1. Na₃Tl₂NbSe₆ (#12): r²SCAN+rVV10 formation energy -0.9 eV per atom
2. Ba₄Zn₃Ge₅ (#187): r²SCAN ⟨q_Bader⟩(Ba) 1.26 e, ⟨q_Bader⟩(Zn) -0.10 e, ⟨q_Bader⟩(Ge) -0.95 e
3. Cu₃Pt₃Te₈ (#166): r²SCAN+rVV10 mean Cu Bader volume 15.8 Å^3, mean Pt Bader volume 20.4 Å^3, mean Te Bader volume 29.1 Å^3
4. C₂₆H₂₆BrN₃O₃ (#1): r²SCAN+rVV10 V_zz(Br) 74.1 ×10²¹ V/m², (V_xx − V_yy)/V_zz at the Br site 0.09, magnitude of the Br quadrupole coupling constant 553 MHz, frequency of the uppermost Br NQR line 277 MHz